r2SCAN run on trigonal ZnHg2Mg3Te6 (P3m1) finished: average electron effective mass = 0.08 m_e
optPBE-vdW run on Zn6TiO8 (Fm-3m) finished: average electron effective mass = 0.23 m_e
vdW-DF2 run on tetragonal strontium magnesium fluoride (I41/a) finished: average electron effective mass = 0.53 m_e
HISS run on triclinic ordered AgIn0.5Al0.5SSe (P1) finished: average electron effective mass = 0.19 m_e
HISS run on Mg2Cd4S3Se3 (Cm) (remark: doubtful) finished: average electron effective mass = 0.25 m_e
PBEsol run on tetragonal GaNi2Hf2Sb (I-42d) finished: average electron effective mass = 0.54 m_e
PBEsol run on rhombohedral Ca3SeO6 (R-3) finished: average electron effective mass = 0.68 m_e
r2SCAN run on Mg3Zn2S3Se2 (R3m) finished: average electron effective mass = 0.19 m_e
GLLB-SC run on orthorhombic Pt3Ti3GeSi2 (Imm2) (remark: doubtful) finished: average electron effective mass = 0.57 m_e
WC run on rhombohedral ordered Mg0.5Hg0.5S (R-3m) finished: average electron effective mass = 0.26 m_e
PBEsol run on tetragonal In2SeCl4 (I4/mmm) finished: average electron effective mass = 0.83 m_e
WC run on Cs2Na3LiP2 (Pm) finished: average electron effective mass = 0.14 m_e
HSE03+SOC run on rhombohedral Sn2BiNaO6 (R3) finished: average electron effective mass = 0.66 m_e
LDA run on rhombohedral potassium hexafluoroiodate (R-3) finished: average electron effective mass = 2.55 m_e
r2SCAN run on rhombohedral InScKCsCl6 (R3) (remark: doubtful) finished: average electron effective mass = 1.99 m_e
SG4 run on monoclinic SnCu2O2 (C2/c) (remark: doubtful: the gap is so narrow that the bands may be inverted) finished: average electron effective mass = 0.27 m_e
LDA run on rhombohedral SnPb4Se2Te3 (R3m) (remark: doubtful: the gap is so narrow that the bands may be inverted) finished: average electron effective mass = 0.11 m_e
r2SCAN run on MgHgZn2Te4 (P3m1) finished: average electron effective mass = 0.10 m_e
GLLB-SC run on trigonal MgCa2Te3 (P-3m1) finished: average electron effective mass = 0.38 m_e
TASK run on PdSe2Br2Cl4 (P-1) (remark: doubtful) finished: average electron effective mass = 2.03 m_e
r2SCAN run on monoclinic ZnAg2SiSe2S2 (C2) finished: average electron effective mass = 0.18 m_e
LDA run on tetragonal ZnCaO2 (P-4m2) finished: average electron effective mass = 0.28 m_e
PBEsol run on monoclinic SnSr2O2SeS (Cm) finished: average electron effective mass = 0.28 m_e
mBJ run on ZnIn2SnN4 (I-4) finished: average electron effective mass = 0.10 m_e
optB88-vdW run on MgMn2O8 (P-3m1) finished: average electron effective mass = 2.85 m_e
BEEF-vdW run on monoclinic Ge3SSe2 (C2/c) (remark: doubtful: the gap is so narrow that the bands may be inverted) finished: average electron effective mass = 0.12 m_e
r2SCAN run on monoclinic W3Te5Se (Cm) (remark: doubtful) finished: average electron effective mass = 0.63 m_e
optB88-vdW run on monoclinic Cd5ZnS4Se2 (Cm) finished: average electron effective mass = 0.10 m_e
r2SCAN run on monoclinic Pb2SrRb2Se4 (C2/m) finished: average electron effective mass = 0.35 m_e
PBEsol run on triclinic GaAsS3Se (P1) finished: average electron effective mass = 0.63 m_e
rev-vdW-DF2 run on tetragonal B2NP (P-4m2) finished: average electron effective mass = 0.28 m_e
r²SCAN+rVV10 run on monoclinic Zn3Sn3Te5Se (Cm) (remark: doubtful: the gap is so narrow that the bands may be inverted) finished: average electron effective mass = 0.27 m_e